Relaxed structures from a DFT study of an In vacancy near the interface of HfO2 on In-terminated InAs(001)

They can include metastable forms and reference structures, such as a clean host or a free molecule. Learned potentials proposed many of the starting structures, and made any amorphous part.

A periodic cell (As40H2Hf42In47O95, net moment 1 μB), relaxed in r2SCAN:
226
Lattice="12.2171 0 0 0 12.2171 0 -0.5656 0.4822 28.2393" pbc="T T T"
O 1.138 0.646 0.112
In 5.905 3.171 0.204
In 8.65 6.843 0.403
In 9.415 11.962 0.432
In 0.448 2.637 0.584
In 2.893 6.551 0.758
In 2.963 12.13 0.954
As 10.755 7.866 1.626
As 7.396 4.833 1.687
As 7.489 10.778 1.747
As 10.566 1.662 1.801
As 4.662 8.017 1.913
As 4.648 1.608 1.98
As 1.649 4.614 2.045
As 1.288 10.53 2.149
In 8.953 3.27 3.205
In 9.084 9.228 3.231
In 12.051 6.158 3.27
In 6.132 0.065 3.422
In 12.043 0.118 3.423
In 5.863 6.152 3.44
In 3.025 9.211 3.579
In 3.437 3.26 3.711
As 1.439 1.736 4.801
As 10.461 4.74 4.822
As 7.474 7.788 4.808
As 7.503 1.765 4.857
As 10.455 10.818 4.881
As 1.399 7.636 5.019
As 4.463 10.905 4.978
In 5.545 3.315 5.897
In 12.085 3.243 6.288
In 2.821 0.194 6.423
In 8.952 0.174 6.402
As 2.866 6.168 6.397
In 8.896 6.242 6.367
In 5.933 9.265 6.378
In 11.99 9.286 6.406
As 7.177 4.701 7.671
As 4.349 1.811 7.83
As 4.192 7.747 7.84
As 10.525 1.739 7.855
As 1.301 4.922 7.9
As 10.417 7.778 7.898
As 1.299 10.837 7.896
As 7.419 10.833 7.947
In 8.844 3.273 9.206
In 5.817 0.207 9.34
In 2.828 3.297 9.397
In 5.803 6.231 9.355
In 11.969 12.356 9.394
In 11.933 6.379 9.518
In 2.775 9.317 9.466
In 8.941 9.283 9.487
As 7.41 1.733 10.773
As 1.243 1.734 10.86
As 10.307 4.792 10.875
As 4.376 10.832 10.914
As 4.264 4.846 11.001
As 7.313 7.763 10.957
As 10.6 10.723 10.97
As 1.276 7.851 11.083
In 8.885 12.273 12.174
In 11.841 3.219 12.338
In 5.951 3.315 12.303
In 2.782 12.385 12.337
In 8.845 6.282 12.555
In 5.91 9.363 12.565
In 2.748 6.338 12.659
In -0.076 9.39 12.788
As 4.464 1.675 13.656
As 10.176 1.695 13.72
As 7.695 10.781 13.923
As 1.179 4.586 13.994
As 7.304 4.694 14.121
As 10.512 7.653 14.142
As 4.257 7.974 14.165
As 1.48 11.098 14.226
In 5.982 12.357 15.103
In 3.048 3.171 15.217
In 11.778 0.453 15.313
In 8.49 2.723 15.507
In 11.472 5.545 15.507
In 5.557 6.107 15.477
In 9.417 9.393 15.776
In 3.207 9.746 15.945
O 3.871 4.919 16.042
O 11.044 10.81 16.038
O 10.029 4.141 16.134
O 5.125 10.827 16.22
O 6.665 1.701 16.434
O 2.686 1.718 16.594
O -0.173 2.021 16.781
H 8.123 9.367 16.913
O 9.402 1.698 17.195
O 1.545 9.277 17.304
O 10.847 8.378 17.541
O 5.588 6.341 17.633
O 8.409 6.556 17.643
O 11.76 5.382 17.677
Hf -0.283 10.145 17.739
Hf 10.679 3.237 17.834
O 4.108 9.068 17.808
Hf 1.429 1.716 18.022
Hf 3.835 5.295 18.059
Hf 5.662 10.378 18.177
Hf 5.823 1.831 18.276
O 4.668 3.367 18.281
O 0.755 11.961 18.282
O 2.247 3.925 18.542
Hf 10.214 6.734 18.495
O 7.509 11.415 18.543
O 4.887 12.302 18.49
O 10.096 10.906 18.624
O 2.269 6.552 18.691
Hf 9.06 0.509 18.82
Hf 7.049 6.815 18.984
O 6.887 8.895 19
Hf 2.557 8.69 19.08
O 0.081 3.106 19.206
O 9.731 4.616 19.154
O 7.537 2.05 19.272
Hf 0.738 5.175 19.442
O 2.571 1.301 19.673
O 10.008 2.141 19.654
O 0.436 9.63 19.67
Hf 8.615 9.971 19.736
O 2.872 10.608 19.748
O 9.009 7.796 19.855
O 4.33 5.122 20.03
O 11.74 6.885 19.955
O 7.211 5.083 20.055
Hf 3.438 3.232 20.238
O 4.315 7.925 20.177
O 5.307 10.465 20.236
Hf 8.454 3.521 20.336
O 5.022 1.914 20.416
Hf 1.201 11.518 20.409
Hf 4.215 12.142 20.457
O 11.705 12.536 20.58
O 8.977 11.863 20.769
O 2.111 4.922 20.985
Hf 11.518 2.395 21.116
O 1.819 7.879 21.108
O 10.204 9.548 21.249
Hf -0.08 8.431 21.268
O -0.311 4.563 21.402
Hf 3.435 6.52 21.403
O 6.86 7.312 21.457
Hf 5.597 8.914 21.491
O 7.653 9.769 21.688
O 1.213 2.536 21.828
O 2.624 12.191 21.829
O 5.801 12.36 21.878
O 9.718 3.25 22.003
O 6.956 3.3 22.016
O 8.862 5.852 22.03
Hf 8.862 7.955 22.012
Hf 10.561 11.523 22.1
O 0.392 10.459 22.168
O 3.71 2.929 22.277
Hf 6.872 5.319 22.312
O 4.962 5.608 22.476
Hf 5.493 1.971 22.585
O 10.847 7.447 22.643
O 11.167 1.183 22.717
Hf 10.538 5.1 22.837
O 4.224 8.059 22.777
Hf 1.385 4.499 22.896
Hf 7.147 11.418 23.143
Hf 2.301 1.473 23.24
O 5.573 10.122 23.223
O 2.709 5.903 23.31
O 9.037 12.254 23.451
O 0.061 5.645 23.877
Hf 9.853 1.943 24.033
O 8.591 8.079 23.967
O 4.087 1.063 24.068
O 6.681 1.054 24.072
O 10.855 10.634 24.062
O 11.085 3.519 24.176
O 0.981 0.424 24.348
O 1.839 3.182 24.321
O 6.778 5.392 24.311
Hf 4.543 6.16 24.404
Hf 0.735 10.587 24.382
Hf 4.262 9.266 24.559
O 9.797 5.77 24.658
O 0.378 8.581 24.712
O 2.756 10.609 24.704
O 8.35 3.033 24.84
Hf 10.585 7.815 24.806
O 7.748 10.546 24.956
O 5.749 7.835 25.071
O 3.179 7.661 25.252
O 4.115 4.569 25.412
O 10.675 0.94 25.557
Hf 9.607 11.2 25.647
Hf 7.469 8.597 25.719
Hf 11.51 4.788 25.799
Hf 7.01 1.817 25.926
Hf 8.221 4.883 25.876
O 9.703 9.137 26.04
Hf 3.916 12.27 25.988
Hf 1.347 7.337 26.096
O 5.061 10.44 26.051
Hf 0.394 0.981 26.322
Hf 2.546 3.673 26.274
O 1.337 5.316 26.254
O 11.507 6.819 26.271
O 2.442 1.466 26.365
O 0.301 11.101 26.354
O 8.247 0.502 26.637
O 8.068 6.774 26.593
O 5.287 1.264 26.689
O 0.237 3.104 26.703
O 6.873 3.627 26.931
O 9.896 4.418 26.902
H 2.963 6.678 27.398
O 6.971 8.905 27.677
O 10.15 11.182 27.661
O 1.057 8.409 27.754
O 3.532 11.491 27.859
O 3.38 3.972 27.99
In -0.369 9.975 28.17
In 5.242 10.126 28.205

A periodic cell (As40H2Hf42In47O95, charge -2, net moment 1 μB), relaxed in r2SCAN:
226
Lattice="12.2171 0 0 0 12.2171 0 -0.5656 0.4822 28.2393" pbc="T T T"
O 0.983 0.688 0.064
In 12.159 2.7 0.312
In 5.907 3.163 0.252
In 8.609 6.853 0.427
In 9.317 11.896 0.456
In 2.802 6.523 0.767
In 2.884 12.228 0.864
As 10.711 7.914 1.588
As 1.276 4.604 1.732
As 7.343 4.861 1.721
As 7.386 10.792 1.806
As 10.419 1.592 1.858
As 4.561 8.029 1.876
As 4.597 1.594 2.033
As 1.309 10.573 2.11
In 11.927 6.165 3.221
In 9.084 9.264 3.235
In 2.917 3.201 3.321
In 8.855 3.262 3.267
In 12.019 0.081 3.408
In 5.908 6.328 3.417
In 2.986 9.238 3.62
In 5.989 12.219 3.587
As 1.406 1.62 4.845
As 10.456 4.684 4.823
As 7.558 7.815 4.811
As 7.46 1.733 4.92
As 4.259 4.838 4.921
As 1.335 7.57 4.909
As 10.481 10.797 4.908
As 4.542 10.662 5.186
In 12.074 3.188 6.311
In 9 0.18 6.43
In 5.897 3.306 6.418
In 8.934 6.221 6.376
In 12.073 9.268 6.417
As 2.831 6.339 6.459
In 2.892 12.3 6.452
In 6.027 8.928 6.737
As 1.341 4.856 7.803
As 4.352 1.743 7.91
As 10.563 1.722 7.907
As 10.457 7.792 7.898
As 7.239 4.967 7.962
As 1.49 10.658 7.982
As 7.494 10.864 7.952
In 5.476 7.067 9.028
In 8.911 3.351 9.283
In 2.907 3.377 9.43
In 3.114 8.919 9.45
In -0.114 12.297 9.371
In 5.873 12.373 9.394
In 12.016 6.37 9.465
In 8.992 9.327 9.514
As 1.303 1.762 10.84
As 7.431 1.779 10.774
As 4.399 5.082 10.813
As 10.403 4.833 10.911
As 7.326 7.822 10.94
As 4.384 10.81 10.933
As 10.664 10.762 10.984
As 1.282 7.863 11.091
In 8.957 12.351 12.141
In 5.956 3.452 12.201
In 11.915 3.237 12.341
In 2.825 12.406 12.315
In 8.857 6.323 12.516
In 2.788 6.317 12.58
In 5.961 9.401 12.557
In -0.046 9.394 12.789
As 4.493 1.766 13.591
As 10.234 1.735 13.732
As 7.704 10.898 13.899
As 1.211 4.625 14.012
As 7.324 4.723 14.103
As 4.285 7.984 14.142
As 10.499 7.7 14.154
As 1.533 11.114 14.222
In 5.957 12.425 15.083
In 3.06 3.186 15.198
In 11.836 0.454 15.286
In 8.505 2.749 15.48
In 11.471 5.582 15.494
In 5.568 6.124 15.46
In 9.335 9.551 15.62
In 3.244 9.745 15.912
O 11.053 10.829 16.036
O 10.046 4.159 16.144
O 3.901 4.917 16.067
O 5.166 10.86 16.219
O 6.664 1.724 16.451
O 2.734 1.738 16.604
O -0.147 2.025 16.788
H 8.248 9.369 16.954
O 9.413 1.71 17.19
O 1.572 9.281 17.302
O 5.609 6.352 17.647
O 10.924 8.358 17.604
O 11.78 5.378 17.694
O 8.43 6.547 17.661
Hf -0.279 10.119 17.712
Hf 10.702 3.237 17.821
O 4.134 9.082 17.804
Hf 1.458 1.716 18.015
Hf 3.866 5.305 18.062
Hf 5.685 10.389 18.162
Hf 5.839 1.834 18.277
O 4.695 3.379 18.318
O 0.792 11.965 18.288
Hf 10.239 6.732 18.5
O 7.531 11.419 18.536
O 4.902 12.306 18.497
O 2.273 3.931 18.552
O 10.123 10.915 18.622
O 2.292 6.557 18.692
Hf 9.083 0.512 18.8
Hf 7.069 6.819 18.99
O 6.908 8.899 18.996
Hf 2.577 8.696 19.061
O 0.104 3.103 19.209
O 9.746 4.604 19.164
O 7.551 2.045 19.277
Hf 0.76 5.171 19.433
O 2.596 1.306 19.675
O 10.028 2.133 19.652
O 0.461 9.634 19.666
Hf 8.641 9.973 19.717
O 2.902 10.602 19.756
O 9.024 7.795 19.864
O 11.757 6.871 19.979
O 4.353 5.134 20.051
O 7.228 5.087 20.078
Hf 3.465 3.239 20.236
O 4.341 7.926 20.178
O 5.339 10.472 20.237
Hf 8.467 3.518 20.328
O 5.04 1.911 20.434
Hf 1.219 11.52 20.38
Hf 4.236 12.14 20.46
O 11.724 12.536 20.578
O 8.996 11.86 20.756
O 2.132 4.928 20.989
Hf 11.534 2.393 21.106
O 1.84 7.879 21.109
O 10.223 9.549 21.239
Hf -0.057 8.433 21.258
O -0.294 4.551 21.398
Hf 3.456 6.529 21.407
O 6.878 7.319 21.475
Hf 5.614 8.92 21.489
O 7.674 9.777 21.693
O 1.231 2.533 21.824
O 2.642 12.188 21.822
O 5.815 12.36 21.892
O 9.724 3.25 21.996
O 6.967 3.302 22.034
O 8.878 5.863 22.041
Hf 8.878 7.969 22.01
Hf 10.574 11.522 22.085
O 0.402 10.461 22.164
O 3.727 2.942 22.282
Hf 6.9 5.319 22.332
O 4.994 5.631 22.505
Hf 5.503 1.975 22.592
O 10.861 7.455 22.645
O 11.185 1.181 22.711
Hf 10.559 5.106 22.816
O 4.226 8.079 22.773
Hf 1.414 4.484 22.884
Hf 7.162 11.419 23.147
Hf 2.315 1.463 23.229
O 5.59 10.123 23.23
O 2.73 5.899 23.316
O 9.044 12.265 23.429
O 0.084 5.648 23.847
Hf 9.855 1.946 24.005
O 8.61 8.067 23.973
O 10.848 10.622 24.047
O 4.092 1.062 24.076
O 6.698 1.065 24.081
O 11.102 3.52 24.136
O 1.003 0.417 24.335
O 1.874 3.175 24.314
O 6.84 5.359 24.343
Hf 4.54 6.154 24.425
Hf 0.733 10.584 24.363
Hf 4.277 9.268 24.558
O 9.827 5.748 24.676
O 0.397 8.578 24.692
O 2.755 10.592 24.707
Hf 10.602 7.826 24.801
O 8.384 3.031 24.869
O 7.766 10.538 24.956
O 5.771 7.828 25.061
O 3.204 7.659 25.258
O 4.129 4.553 25.419
O 10.661 0.946 25.541
Hf 11.571 4.803 25.738
Hf 7.488 8.588 25.728
Hf 9.622 11.204 25.658
Hf 7.016 1.824 25.939
Hf 8.257 4.872 25.897
O 9.719 9.133 26.041
Hf 3.923 12.263 25.999
Hf 1.365 7.352 26.094
O 5.059 10.443 26.058
O 1.367 5.321 26.209
Hf 0.377 0.975 26.308
Hf 2.547 3.656 26.285
O 11.534 6.821 26.254
O 0.241 11.089 26.323
O 2.436 1.449 26.409
O 8.233 0.491 26.638
O 0.254 3.098 26.587
O 8.095 6.759 26.609
O 5.288 1.275 26.692
O 10.004 4.354 26.948
O 6.915 3.63 26.965
H 2.924 6.678 27.412
O 1.054 8.434 27.731
O 6.949 8.906 27.666
O 10.109 11.18 27.67
O 3.504 11.504 27.852
O 3.394 3.964 27.992
In -0.394 9.979 28.181
In 5.204 10.119 28.232

A periodic cell (As40H2Hf42In47O95, charge -2, net moment 1 μB), relaxed in r2SCAN:
226
Lattice="12.2171 0 0 0 12.2171 0 -0.5656 0.4822 28.2393" pbc="T T T"
O 1.05 0.683 0.073
In 5.914 3.22 0.254
In 0.144 2.667 0.433
In 8.619 6.867 0.413
In 9.341 11.926 0.451
In 2.814 6.545 0.763
In 2.923 12.207 0.901
As 10.676 7.946 1.615
As 7.396 4.875 1.719
As 10.462 1.618 1.845
As 1.333 4.645 1.804
As 7.401 10.808 1.78
As 4.603 8.013 1.882
As 4.595 1.653 1.99
As 1.295 10.592 2.128
In 8.923 3.299 3.282
In 11.951 6.24 3.253
In 9.033 9.271 3.273
In 3.055 3.309 3.409
In 5.883 6.228 3.447
In 6.037 0.101 3.489
In 12.027 0.126 3.453
In 2.986 9.206 3.599
As 1.385 1.746 4.829
As 10.494 4.725 4.847
As 7.484 1.763 4.91
As 1.353 7.597 4.911
As 7.473 7.828 4.856
As 10.464 10.812 4.911
As 4.185 5.018 5.035
As 4.485 10.839 5.02
In 5.816 3.364 6.298
In 2.864 0.202 6.387
In 8.988 0.189 6.437
In -0.043 3.338 6.44
In 8.968 6.281 6.365
In 12.069 9.242 6.38
In 5.914 9.211 6.563
As 1.531 5.06 7.693
As 4.189 7.566 7.679
As 10.586 1.721 7.869
As 4.358 1.782 7.894
As 7.4 4.795 7.893
As 10.51 7.763 7.927
As 1.399 10.796 7.886
As 7.484 10.846 7.969
In 9.011 3.275 9.312
In 2.764 3.389 9.318
In 2.999 9.206 9.344
In 5.865 0.192 9.368
In -0.103 6.229 9.394
In 5.811 6.383 9.353
In -0.154 12.326 9.364
In 9.015 9.274 9.483
As 1.308 1.728 10.849
As 7.466 1.741 10.784
As 10.441 4.826 10.928
As 4.421 10.814 10.925
As 4.316 4.851 10.958
As 7.402 7.778 11
As 1.353 7.851 10.995
As 10.67 10.725 10.965
In 8.969 12.294 12.149
In 11.936 3.212 12.342
In 5.988 3.337 12.274
In 2.835 12.381 12.313
In 2.802 6.347 12.583
In 8.934 6.293 12.561
In 5.959 9.36 12.556
In 0.014 9.354 12.72
As 4.5 1.694 13.641
As 10.237 1.709 13.722
As 7.72 10.838 13.9
As 1.238 4.617 13.999
As 7.345 4.707 14.11
As 10.576 7.685 14.152
As 4.297 7.97 14.157
As 1.531 11.087 14.206
In 5.998 12.382 15.098
In 3.076 3.177 15.202
In 11.84 0.443 15.283
In 8.526 2.741 15.478
In 11.515 5.564 15.495
In 5.592 6.109 15.465
In 9.382 9.499 15.638
In 3.238 9.744 15.917
O 11.063 10.823 16.031
O 10.071 4.154 16.127
O 3.916 4.914 16.052
O 5.167 10.835 16.216
O 6.685 1.712 16.441
O 2.723 1.73 16.599
O -0.148 2.017 16.78
H 8.248 9.342 16.933
O 9.416 1.717 17.185
O 1.569 9.282 17.296
O 5.612 6.354 17.636
O 8.432 6.55 17.647
O 10.917 8.364 17.585
O 11.787 5.384 17.683
Hf -0.275 10.127 17.717
Hf 10.707 3.239 17.817
O 4.126 9.079 17.8
Hf 1.453 1.713 18.015
Hf 3.862 5.307 18.052
Hf 5.679 10.386 18.166
Hf 5.841 1.834 18.267
O 4.696 3.379 18.295
O 0.787 11.964 18.286
O 2.272 3.936 18.538
Hf 10.239 6.737 18.491
O 7.529 11.419 18.524
O 4.901 12.308 18.486
O 10.12 10.916 18.612
O 2.291 6.561 18.687
Hf 9.08 0.515 18.797
Hf 7.072 6.822 18.981
O 6.907 8.902 18.986
O 9.749 4.609 19.149
Hf 2.571 8.7 19.064
O 0.105 3.106 19.202
O 7.552 2.047 19.269
Hf 0.758 5.175 19.432
O 10.028 2.138 19.644
O 2.598 1.316 19.67
O 0.458 9.633 19.664
Hf 8.637 9.977 19.714
O 2.895 10.612 19.746
O 9.023 7.8 19.851
O 4.352 5.137 20.031
O 11.755 6.877 19.969
O 7.228 5.088 20.056
Hf 3.466 3.242 20.226
O 4.332 7.936 20.171
O 5.33 10.475 20.233
Hf 8.468 3.523 20.32
O 5.043 1.917 20.418
Hf 1.213 11.516 20.392
Hf 4.23 12.148 20.453
O 11.724 12.542 20.576
O 8.995 11.867 20.744
O 2.132 4.924 20.978
Hf 11.53 2.399 21.105
O 1.834 7.883 21.103
O 10.218 9.555 21.233
Hf -0.064 8.436 21.26
O -0.298 4.56 21.391
Hf 3.45 6.53 21.393
O 6.872 7.322 21.454
Hf 5.609 8.924 21.486
O 7.667 9.782 21.681
O 1.222 2.537 21.823
O 2.637 12.193 21.818
O 5.807 12.365 21.884
O 6.965 3.307 22.017
O 9.722 3.259 21.987
O 8.872 5.867 22.026
Hf 8.871 7.972 22.004
Hf 10.567 11.53 22.085
O 0.396 10.464 22.16
O 3.723 2.939 22.269
Hf 6.891 5.324 22.315
O 4.981 5.623 22.476
Hf 5.501 1.979 22.585
O 10.854 7.461 22.638
O 11.17 1.191 22.706
Hf 10.55 5.111 22.817
O 4.229 8.071 22.766
Hf 1.403 4.497 22.881
Hf 7.152 11.426 23.15
Hf 2.312 1.474 23.229
O 5.581 10.125 23.223
O 2.721 5.909 23.297
O 9.035 12.269 23.419
O 0.073 5.65 23.848
Hf 9.843 1.954 24.009
O 8.595 8.087 23.96
O 10.843 10.637 24.045
O 4.092 1.067 24.064
O 6.692 1.069 24.073
O 11.083 3.528 24.144
O 0.992 0.428 24.33
O 1.859 3.185 24.308
O 6.806 5.387 24.316
Hf 4.542 6.164 24.401
Hf 0.724 10.592 24.374
Hf 4.263 9.271 24.555
O 9.809 5.772 24.654
O 0.381 8.587 24.691
O 2.747 10.604 24.697
O 8.359 3.045 24.845
Hf 10.587 7.833 24.799
O 7.753 10.557 24.956
O 5.756 7.837 25.06
O 3.184 7.664 25.241
O 4.119 4.56 25.384
O 10.662 0.952 25.534
Hf 7.47 8.604 25.724
Hf 9.613 11.216 25.656
Hf 11.534 4.805 25.758
Hf 7.007 1.835 25.934
Hf 8.238 4.888 25.886
O 9.703 9.146 26.034
Hf 3.913 12.266 25.992
Hf 1.35 7.355 26.096
O 5.046 10.438 26.054
O 1.347 5.326 26.214
Hf 0.383 0.991 26.302
Hf 2.547 3.679 26.274
O 11.516 6.829 26.253
O 0.253 11.107 26.328
O 2.438 1.472 26.378
O 8.239 0.513 26.633
O 0.23 3.105 26.618
O 8.077 6.78 26.593
O 5.289 1.257 26.678
O 6.887 3.643 26.944
O 9.94 4.399 26.907
H 2.91 6.711 27.393
O 1.034 8.447 27.729
O 6.943 8.919 27.66
O 10.118 11.198 27.661
O 3.499 11.505 27.846
O 3.408 4.025 27.962
In -0.395 9.998 28.197
In 5.194 10.113 28.231

A periodic cell (As40H2Hf42In47O95, charge +1), relaxed in r2SCAN:
226
Lattice="12.2171 0 0 0 12.2171 0 -0.5656 0.4822 28.2393" pbc="T T T"
O 0.834 0.737 0.029
In 5.657 9.654 0.02
In 11.975 2.735 0.2
In 5.856 3.248 0.185
In 8.462 6.876 0.44
In 9.24 11.905 0.438
In 2.823 0.15 0.743
In 2.728 6.637 0.796
As 1.231 4.614 1.639
As 10.574 7.986 1.55
As 10.282 1.661 1.821
As 7.207 4.925 1.775
As 7.314 10.788 1.8
As 4.519 1.728 1.979
As 1.261 10.709 2.035
As 4.266 8.176 2.141
In 11.526 5.919 2.817
In 11.914 0.157 3.296
In 2.818 3.258 3.333
In 8.746 3.291 3.278
In 8.98 9.294 3.275
In 5.893 0.086 3.449
In 5.738 6.415 3.425
In 2.428 9.247 3.889
As 1.342 1.637 4.804
As 10.417 4.7 4.827
As 10.481 10.809 4.847
As 7.415 1.688 4.902
As 7.469 7.801 4.858
As 4.269 4.818 5.019
As 4.342 10.813 4.969
In 0.205 9.279 5.964
In -0.1 3.23 6.291
In 9.008 0.141 6.389
In 2.896 0.203 6.438
In 5.926 3.244 6.443
As 2.804 6.315 6.381
In 9.03 6.342 6.39
In 5.923 9.293 6.396
As 10.747 7.875 7.687
As 1.38 10.79 7.848
As 10.59 1.698 7.851
As 1.473 4.798 7.874
As 7.496 4.788 7.891
As 4.356 7.62 7.86
As 7.501 10.791 7.936
As 4.411 1.718 7.955
In 9.056 3.237 9.342
In -0.138 6.368 9.398
In 9.149 9.243 9.364
In 2.874 9.259 9.406
In -0.155 12.298 9.36
In 5.931 12.336 9.405
In 2.92 3.241 9.493
In 5.951 6.226 9.482
As 7.499 1.711 10.795
As 1.311 1.667 10.878
As 10.506 4.819 10.892
As 7.506 7.791 10.947
As 4.457 10.751 10.919
As 4.35 4.832 11.042
As 1.366 7.824 11.046
As 10.684 10.701 10.952
In 8.974 12.243 12.175
In 6.03 3.282 12.328
In 2.863 12.321 12.336
In -0.248 3.202 12.365
In 8.974 6.272 12.555
In 6.03 9.331 12.566
In 2.821 6.339 12.67
In 0.006 9.355 12.761
As 4.519 1.645 13.653
As 10.248 1.696 13.701
As 7.771 10.78 13.936
As 1.27 4.585 14.022
As 7.382 4.698 14.108
As 10.599 7.653 14.155
As 4.346 7.965 14.161
As 1.532 11.07 14.221
In 6.039 12.339 15.104
In 3.122 3.151 15.229
In 11.829 0.443 15.303
In 8.544 2.722 15.484
In 11.538 5.541 15.509
In 5.627 6.096 15.484
In 9.456 9.391 15.765
In 3.247 9.733 15.936
O 3.942 4.907 16.045
O 11.087 10.807 16.03
O 10.086 4.139 16.116
O 5.167 10.815 16.215
O 6.696 1.703 16.422
O 2.742 1.708 16.611
O -0.134 2.015 16.774
H 8.172 9.333 16.914
O 9.435 1.7 17.172
O 1.569 9.275 17.3
O 10.876 8.373 17.549
O 5.619 6.353 17.636
O 8.426 6.556 17.647
O 11.786 5.385 17.682
Hf -0.257 10.139 17.733
Hf 10.713 3.234 17.822
O 4.127 9.066 17.805
Hf 1.461 1.71 18.02
Hf 3.866 5.312 18.054
Hf 5.679 10.38 18.175
Hf 5.841 1.828 18.254
O 4.702 3.381 18.292
O 0.782 11.959 18.287
O 2.279 3.934 18.533
Hf 10.23 6.732 18.494
O 7.526 11.415 18.519
O 4.901 12.303 18.483
O 10.112 10.902 18.605
O 2.289 6.557 18.684
Hf 9.079 0.508 18.789
Hf 7.072 6.826 18.993
O 6.905 8.901 19
O 9.741 4.609 19.138
Hf 2.573 8.694 19.076
O 7.553 2.047 19.248
O 0.109 3.104 19.201
Hf 0.765 5.175 19.431
O 10.025 2.137 19.634
O 2.598 1.318 19.678
O 0.454 9.628 19.672
Hf 8.631 9.977 19.723
O 2.889 10.613 19.744
O 9.017 7.792 19.862
O 4.357 5.145 20.032
O 11.748 6.879 19.964
O 7.229 5.094 20.077
Hf 3.48 3.243 20.214
O 4.324 7.937 20.184
O 5.327 10.476 20.24
Hf 8.459 3.519 20.309
O 5.053 1.917 20.411
Hf 1.21 11.512 20.405
Hf 4.229 12.149 20.449
O 11.719 12.538 20.575
O 8.99 11.868 20.737
O 2.136 4.917 20.98
Hf 11.523 2.391 21.102
O 1.824 7.869 21.11
O 10.207 9.553 21.235
Hf -0.074 8.425 21.262
O -0.305 4.561 21.387
Hf 3.45 6.528 21.408
O 6.862 7.326 21.469
Hf 5.595 8.926 21.5
O 7.655 9.79 21.702
O 1.205 2.535 21.832
O 2.636 12.184 21.823
O 5.79 12.369 21.899
O 6.963 3.306 22.024
O 9.708 3.257 21.982
O 8.864 5.879 22.05
Hf 8.856 7.98 22.018
Hf 10.548 11.527 22.081
O 0.384 10.468 22.169
O 3.717 2.927 22.263
Hf 6.889 5.325 22.322
O 4.982 5.624 22.508
Hf 5.5 1.988 22.584
O 11.153 1.185 22.707
O 10.84 7.469 22.654
Hf 10.547 5.118 22.807
O 4.208 8.075 22.78
Hf 1.404 4.482 22.873
Hf 2.309 1.47 23.213
O 5.556 10.132 23.235
Hf 7.127 11.425 23.157
O 2.716 5.899 23.312
O 9.012 12.264 23.422
O 0.073 5.651 23.832
Hf 9.803 1.97 23.971
O 8.574 8.084 23.983
O 10.811 10.616 24.046
O 4.068 1.074 24.103
O 6.679 1.088 24.086
O 11.061 3.537 24.133
O 0.994 0.444 24.335
O 1.872 3.179 24.314
O 6.843 5.374 24.343
Hf 4.514 6.169 24.423
Hf 0.705 10.608 24.353
Hf 4.241 9.282 24.561
O 9.811 5.773 24.685
O 0.374 8.605 24.697
O 2.716 10.6 24.708
Hf 10.57 7.865 24.805
O 8.36 3.056 24.889
O 7.719 10.555 24.974
O 5.746 7.843 25.055
O 3.178 7.669 25.27
O 4.122 4.57 25.434
O 10.606 0.973 25.52
Hf 9.579 11.224 25.644
Hf 11.57 4.843 25.711
Hf 7.447 8.605 25.736
Hf 6.978 1.857 25.941
Hf 8.233 4.908 25.875
Hf 3.897 12.289 25.997
Hf 1.334 7.401 26.102
O 9.67 9.154 26.053
O 5.001 10.463 26.074
O 1.36 5.372 26.194
O 11.512 6.852 26.25
Hf 0.318 1.025 26.267
Hf 2.514 3.693 26.282
O 0.19 11.137 26.308
O 2.4 1.458 26.5
O 8.184 0.516 26.637
O 0.248 3.145 26.556
O 8.048 6.777 26.642
O 5.251 1.311 26.707
O 6.89 3.675 26.977
O 10.017 4.363 26.966
H 2.905 6.759 27.475
O 0.986 8.494 27.739
O 6.804 8.897 27.68
O 10.041 11.194 27.671
O 3.466 11.528 27.874
O 3.33 4.05 27.997
In -0.412 10.079 28.149
